crystal  symmetry  system  theory  result  experimental value
ScHfTe3  R-3  -  DFT-r2SCAN  rigidity modulus 31 GPa; modulus of elasticity 76 GPa  -
K3NaSr3Mn12Ga4As14Te2  P-3m1  -  DFT-r2SCAN  volumetric mass density 4.52 g/cc; atomisation energy per atom 3.35 eV atom⁻¹  -
Sc2AlSi2  P4/mbm  spin-orbit: if heavy  phonons alone in r2SCAN, at 300 K  phonon-limited electrical resistivity at 300 K 27.04 uOhm cm; r2SCAN electron mean free path at 300 K, including any spin-orbit correction 9.0 nm  -
LiGaTi2O6  R3  -  r2SCANh, of the electrons alone, at long wavelengths  Δn 0.223; optical refractive index 2.151  -
PdSnS4  R-3m  -  r2SCAN+rVV10  average volume per atom 21 Å³/atom  -
Al₄SiO₈  F4̄3m, No. 216  -  DD-r2SCANH  calculated electronic band gap 6.7 eV  Al4SiO8 (mullite, Pbam): band gap = 7.7 eV (single crystal, 2:1-mullite)
ordered Sc₀.₅Ga₀.₅N  Pmc2₁, No. 26  -  DFT-r2SCAN  ion-clamped dielectric constant 5.94; wavenumber of the lowest optical phonon at the Γ point 117 1/cm; maximum zone-center phonon frequency with LO-TO splitting 749 1/cm; average frequency of the IR-active modes 461 1/cm  -
normal spinel SnMg₂O₄  -  -  DFT-r2SCAN  magnetization M 0.0 μB per atom  -
YLuN₂  R3̄m, No. 166  temperature: 300  DFT-r2SCAN  r2SCAN Boltzmann-transport lattice thermal conductivity κl along the best-conducting direction at 300 K 16.63 W m-1 K-1; mean κ_lat at 300 K with no phonon–isotope scattering (r2SCAN phonon BTE) 15.55 W m-1 K-1; four-phonon scattering fraction for heat-carrying modes at 300 K from the Boltzmann transport equation with r2SCAN 7.7 %; Λ at κ_cum/κL = 0.5 (r2SCAN phonon BTE, 300 K) 26.4 nm; lattice thermal conductivity κa at 300 K from r2SCAN BTE calculations 16.63 W m-1 K-1; lattice thermal cond. κ_latt ∥ b (T = 300 K, r2SCAN, Boltzmann eq.) 16.63 W m-1 K-1  -
GaMn₃Ti₃Ge₂  P6̄2m, No. 189  -  DFT-r2SCAN  magnetization M 0.8 μB per atom  -
AgCsGe₂Cl₆  Pa3̄, No. 205  -  DFT-r2SCAN  calculated electronic band gap 3.3 eV  -
rutile MnF2  P42/mnm  -  DFT-r2SCAN  magnetization M 0.0 μB per atom  -
TaInO₃  Fd3̄m, No. 227  -  DFT-r2SCAN  volumetric mass density 7.71 g/cc; DOS(EF) 0.054 per eV per atom  -
Th3P4  I-43d  temperature: 300  DFT-r2SCAN  r2SCAN Boltzmann-transport lattice thermal conductivity κl along the best-conducting direction at 300 K 4.46 W m-1 K-1; mean κ_lat at 300 K with no phonon–isotope scattering (r2SCAN phonon BTE) 4.46 W m-1 K-1; four-phonon scattering fraction for heat-carrying modes at 300 K from the Boltzmann transport equation with r2SCAN 4.5 %; Λ at κ_cum/κL = 0.5 (r2SCAN phonon BTE, 300 K) 36.6 nm; lattice thermal conductivity κa at 300 K from r2SCAN BTE calculations 4.46 W m-1 K-1; lattice thermal cond. κ_latt ∥ b (T = 300 K, r2SCAN, Boltzmann eq.) 4.46 W m-1 K-1  -
VCaAsO₆  P312, No. 149  temperature: 300  Boltzmann equation in PET-MAD, on a structure that the potential relaxed and DFT didn't  direction-averaged lattice thermal conductivity at 300 K from the phonon BTE with a machine-learning interatomic potential 5.07 W m-1 K-1; MLIP-BTE lattice thermal conductivity κL in the best-conducting direction at 300 K 5.91 W m-1 K-1; lowest directional lattice thermal conductivity at 300 K from the Boltzmann transport equation with a machine-learning interatomic potential 3.39 W m-1 K-1; κL anisotropy (max/min) at 300 K from the phonon BTE with an ML potential 1.74; average isotopically pure lattice thermal conductivity at 300 K (BTE, machine-learning potential) 5.08 W m-1 K-1; avg. phonon linewidth/frequency (300 K, BTE, ML potential) 4.29 %  -
NbV3O8  Cm  -  r2SCAN+U with the gap of HSE06, with independent particles  extinction coefficient k of the film at 248 nm 0.49; real part of the film's complex refractive index at 248 nm 2.63  -
ordered Sn₀.₂Ge₀.₈Te  Cm, No. 8  -  r2SCAN+rVV10  magnetization M 0.0 μB per atom  -
NbZr₆Y₅N₁₂  P4/mmm, No. 123  -  DFT-PBEsol  bulk modulus 220 GPa  -
Cu2HfSe3  C2/m  temperature: 600, bands: hse06, carriers: holes, doping: 19  perturbation theory (r2SCAN)  AMSET input high-frequency relative permittivity 9.9  -
NiMnAs  P6̄2m, No. 189  -  DFT-r2SCAN  bulk modulus 118 GPa  -
FeCo3Ni4  I4/mmm  -  DFT-r2SCAN  magnetization M 1.4 μB per atom  -
K3TaNb2O6(BO3)2  Cm  -  DFT-HSE06  calculated electronic band gap 3.9 eV  -
SiO₄S  Pnma, No. 62  -  DFT-HSE06  calculated smallest valence-to-conduction band separation at the same k-point 6.71 eV  -
RhMg₂Sb  F4̄3m, No. 216  -  r2SCAN+rVV10  average volume per atom 18 Å³/atom  -